| Compound | Case | Functional | Remark | Adsorption energy before reaction (negative if bound) [eV] | Reaction energy (from the separated reactants to the product) [eV] |
|---|---|---|---|---|---|
| Si(100) 2×1 with both atoms of every dimer bearing one H | etch step (*Si)2(*SiH)SiH + HF(g) → (*Si)(*SiH)SiHF + *SiH (HF breaking the Si-Si back bond), periodic surface cell, 1.18 nm² in area | r2SCAN+rVV10 | not checked against measurements | -0.23 | -0.51 |